Simulation summary

Formula & Case & Method & Remark & Shortest N–C bond length [angstrom] & Largest bond length d(N–C) [angstrom] & d_N-Si [angstrom] & Height h above the top non-H atom of the adsorbate-free slab [angstrom] \\
\hline
(101) face of alpha-cristobalite SiO2 carrying 4.9 hydroxyls per square nanometre as single silanols & N atom (in C4H13N2O3Si; bonded to 2 C and Si; one of 2 alike) of the adsorbed product of the step O-SiH(NMe2)2* + O3 → O-SiH(NMe2)(NMeCH2-OOOH)* (earlier: SiH(NMe2)3 binds at O-H and loses NMe2 as HNMe2), adsorbed at a surface density of 0.61 × 10¹⁴ per cm² & r²SCAN+rVV10 & the product may have lower forms & 1.42 & 1.47 & 1.72 & 1.9 \\